Simulation summary

Within r2SCAN+rVV10 on rescaled r2SCAN geometries, the point defect Heᵢ in Ta in Im-3m (under 1 bar of He, if no compound forms) (remark: not checked against measurements) is found to have a log10 of the solubility in He atoms per host atom (100 °C) of -51.4, a log10 of the solubility in He atoms per host atom (400 °C) of -30.9 and a log10 of the solubility in He atoms per host atom (800 °C) of -21.4.
Within r2SCAN+rVV10 on rescaled r2SCAN geometries, the point defect Heᵢ in Si2 Ti1 in Cmcm (under 1 bar of He, if no compound forms) (remark: not checked against measurements) is found to have a log10 of the solubility in He atoms per host atom (100 °C) of -63.2, a log10 of the solubility in He atoms per host atom (400 °C) of -38.2 and a log10 of the solubility in He atoms per host atom (800 °C) of -26.6.
Within r2SCAN+rVV10 on rescaled r2SCAN geometries, the point defect Heᵢ in Al1 Co1 in Pm-3m (under 1 bar of He, if no compound forms) (remark: not checked against measurements; run without spin, though r2SCAN would give the crystal moments) is found to have a log10 of the solubility in He atoms per host atom (100 °C) of -86.2, a log10 of the solubility in He atoms per host atom (400 °C) of -50.5 and a log10 of the solubility in He atoms per host atom (800 °C) of -33.9.